When a (001)-oriented RuCuBe2 surface (P4/mmm) is calculated with DFT-r2SCAN, the surface energy is 2.5 J/m2.
When ordered Ba1.5Sr0.5CaWO6 (P1) is calculated with DFT-r2SCAN, the theoretical band gap is 3.4 eV.
We ran DFT-r2SCAN on a (131)-oriented Bi2WO6 surface (Aea2) and found that its surface energy is 0.6 J/m2.
When La36Mo5TeO72 (P-1) is calculated with DFT-r2SCAN, the theoretical band gap is 2.8 eV.
When Hf4FeN2 (Cmcm) is calculated with DFT-r2SCAN, the volume is 14 Å³/atom.
We ran r2SCAN+rVV10 on Mg3Hg2Se5 (Imm2) and found that its magnetic moment is 0.0 μB/atom.
When ZrFe2Si2 (Pbcm) is calculated with DFT-r2SCAN, the volume is 13 Å³/atom.
When RuTaO4 (C2/m) is calculated with DFT-r2SCAN, the formation energy is -2.1 eV/atom.
When Sr2Sc2O5 (C2/m) (start: r²SCAN) is calculated with G0W0@r2SCAN, the least direct gap by G0W0 from r2SCAN is 5.86 eV and the excess of the least direct gap over the band gap by G0W0 from r2SCAN is 0.06 eV.
We ran DFT-r2SCAN on the (211) surface of PuPd8 (I4/mmm) and found that its surface energy is 1.6 J/m2.
We ran DFT-r2SCAN on a (111)-oriented Y2TlPb3 surface (Cmmm) and found that its surface energy is 0.7 J/m2.
We ran r2SCAN, against HSE06's band edges on Ni_Ga in ordered In0.25Ga0.75N (Cm) and found that its defect's acceptor level, above the valence-band top is 1.62 eV and its defect's deepest level, from the nearer band edge is 0.56 eV.